At the DFT-r2SCAN level, Ti6O in P-31m shows a TCR at room temperature of 0.38 % per K, an electrical resistivity at 77 K of 8.2 μΩ cm, a resistivity of a 8 nm nanowire along the most favorable of the three axes at room temperature of 50 μΩ cm, a current-weighted carrier mean free path ℓ (300 K) of 3.0 nm, a τ_Drude (300 K) of 11 fs and an electronic thermal conductivity κ_e at room temperature estimated using the Wiedemann-Franz law of 11 W m-1 K-1.